Calculated properties

crystal	symmetry	system	functional	result
cubic SrTiO<sub>3</sub>	-	Er atom occupying a Ti lattice site (ErTi)	hybrid DFT (HSE06)	distance from the Er atom to its nearest neighbour, O (charge +1) 2.13 Å; displacement of the Er atom from the lattice site (charge +1) 0.12 Å; distance from the Er atom to its nearest neighbour, O (charge -1) 2.14 Å; displacement of the Er atom from the lattice site (charge -1) 0.00 Å
HfZrO<sub>4</sub>	P2<sub>1</sub>	Er atom occupying a Zr lattice site (ErZr), atomically ordered alloy	hybrid DFT (HSE06)	distance from the Er atom to its nearest neighbour, O (charge +1) 2.20 Å; displacement of the Er atom from the lattice site (charge +1) 0.08 Å; distance from the Er atom to its nearest neighbour, O (charge -1) 2.16 Å; displacement of the Er atom from the lattice site (charge -1) 0.03 Å
trigonal YOF	-	Er atom occupying an Y lattice site (ErY)	hybrid DFT (HSE06)	distance from the Er atom to its nearest neighbour, O (charge 0) 2.26 Å; displacement of the Er atom from the lattice site (charge 0) 0.01 Å; distance from the Er atom to its nearest neighbour, O (charge -1) 2.26 Å; displacement of the Er atom from the lattice site (charge -1) 0.06 Å; distance from the Er atom to its nearest neighbour, O (charge -2) 2.25 Å; displacement of the Er atom from the lattice site (charge -2) 0.13 Å